DFT results

Crystal; Symmetry; System; Theory; Remark; Result; experiment
MgNa4Si2Se6; C2, No. 5; -; DFT-r2SCAN; -; formation energy -1.14 eV/atom; -
Nb4Pd3PtGe4 (niobium palladium platinum germanide); Pm, No. 6; -; DFT-PBEsol; -; "density of states within about 0.4 eV of the Fermi level 0.606 states/eV per atom; shear modulus (Hill average) 70.31 GPa; Young's modulus (Hill average) 189.0 GPa; highest zone-centre vibration of the computed cell 275.6 cm⁻¹; energy of mixing from NbPtGe and NbPdGe in the Pnma structure -3.166 meV/atom; Poisson's ratio (Hill average) 0.344"; -
Al2In3N2P3; Imm2, No. 44; -; PET-OMAD-S (machine-learned potential); without LO-TO splitting; highest zone-center phonon frequency 502 cm-1; -
Cd2GeTe4; I-42m, No. 121; -; DFT-r2SCAN; -; volume 35.5 Å³/atom; -
LaNi6Si4 (lanthanum nickel silicide); P-6m2, No. 187; -; HISS; -; density of states within about 0.4 eV of the Fermi level 0.404 states/eV per atom; -
NiLaSiN; P4/nmm, No. 129; O(N), 1 in 8; PBEsol+DMFT; -; "largest lasting moment of a d shell in the paramagnet 0.073 μB; largest instantaneous moment of a d shell 0.988 μB"; -
LiMnF4 (lithium manganese fluoride); P2_1/c, No. 14; (110) slab, 8.5 Å film; LDA+U; doubtful: it includes the strain energy of another functional's geometry; surface energy 0.98 J/m2; -
Fe4B3 (iron boride); C2/c, No. 15; (001) slab, 11.1 Å film; DFT (LDA); -; work function 4.67 eV; -
Ir6Zn5Ge (iridium zinc germanide); Cmmm, No. 65; (010) slab, 12.7 Å film; HSEsol; -; density of states within about 0.2 eV of the Fermi level 0.297 states/eV per atom; -
Ru2AlP; Cmcm; (100) surface, 4.6 Å film; SOGGA; -; density of states within about 0.2 eV of the Fermi level 0.878 states/eV per atom; -
α-As2Te3; -; Nb(As) (3-fold site), 1 in 12; r2SCAN0; doubtful: a hybrid seldom loses a moment, so this one has probably kept a false state from its start; "calculated widest gap near the Fermi level 1.076 eV; calculated gap between filled and empty levels 1.076 eV; net spin moment of the cell 0.000 μB; largest spin moment on one atom 0.689 μB"; undoped As2Te3 (monoclinic, C2/m): band gap 1.0 eV (0 K)
In3AsSb2; C2/m, No. 12; Te(Sb) (next to 5 In and 1 Sb), 1 in 8; DFT-HSE06; -; density of states within about 0.4 eV of the Fermi level 0.293 states/eV per atom; -
HgTeSe2; C2/m, No. 12; 2D form, 1 layer; HSE06+D3; -; ionization energy 5.92 eV; -
La-Au-Ga-Al compound La2Au4Ga3Al; C222, No. 21; -; r2SCAN+SOC; -; density of states within about 0.4 eV of the Fermi level 0.465 states/eV per atom; -
CsMgInAs2 (cesium magnesium indium arsenide); C2/m, No. 12; neutral V(Cs), 30-atom cell, from the pure elements; DFT-r2SCAN; -; formation energy 2.75 eV; -
ScY3C2Se2; P3m1, No. 156; -; r2SCAN+D3(BJ)-ATM; doubtful: it includes the strain energy of another functional's geometry; formation energy -1.44 eV/atom; -
SrZn2Ge2 (strontium zinc germanide); P4/nmm, No. 129; -; DFT-r2SCAN; -; "lattice constant a 4.362 Å; lattice constant c 10.62 Å; density 5.978 g/cm³; mean distance to the nearest neighbour 2.697 Å; shortest distance between two atoms 2.483 Å"; -
stannite ZnCu2GeTe4; -; Zr(Zn), 1 in 4; DFT-r2SCAN; -; calculated gap between filled and empty levels 0.000 eV; -
(10-11)-oriented D019 SnTi3 surface; -; 6.9 Å film; DFT (LDA); doubtful: it includes the strain energy of another functional's geometry; surface energy 2.19 J/m2; -
Sc2C (scandium carbide); P-3m1, No. 164; Re(Sc), 1 in 18; DFT-r2SCAN; -; substitution energy 1.33 eV; -
InZnVF6 (indium zinc vanadium fluoride); P312, No. 149; (11-20) slab, 5.3 Å film; DFT-PBEsol; -; largest spin moment on one atom 1.520 μB; -
Ru-Co-Al compound RuCoAl; F-43m, No. 216; -; PBEsol+DMFT; -; "largest lasting moment of a d shell in the paramagnet 1.123 μB; largest instantaneous moment of a d shell 1.755 μB"; -
NiAuIn2; -; (11-20) film, about 8 Å thick, with Al for the outermost In; DFT-HSE06; -; density of states within about 0.2 eV of the Fermi level 0.363 states/eV per atom; -
ZrMoO4 (zirconium molybdenum oxide); Cmmm, No. 65; (100) slab, 6.7 Å film; MACE-MPA-0 (machine-learned potential); -; surface energy 0.73 J/m2; -